formula  symmetry  case  theory  result
Mg2HgSe3  Cc  (010) surface, 19.1 Å film  r2SCAN meta-GGA  surface energy 0.37 J/m2
CaFe2Al3  Cmcm  -  r2SCAN meta-GGA  density of states within about 0.4 eV of the Fermi level 0.533 states/eV per atom; spin polarisation near the Fermi level -19.03 %; largest spin moment on one atom 1.891 μB
CuWO3F2  P2_1/m  substitutional Ag impurity at the Cu site (Ag_Cu), substituted fraction x = 1/4  r2SCAN meta-GGA  lattice constant a 3.689 Å; lattice constant b 9.683 Å; lattice constant c 5.276 Å; mean distance from the doped site to its 4 nearest neighbours 2.110 Å; change in volume per atom 1.652 %
ScIrBi  F-43m  (110) facet, 6.8 Å thick film  r2SCAN meta-GGA  mean distance to the nearest neighbour 2.683 Å; distance between the film's outermost nuclei 4.859 Å; shortest distance between two atoms 2.571 Å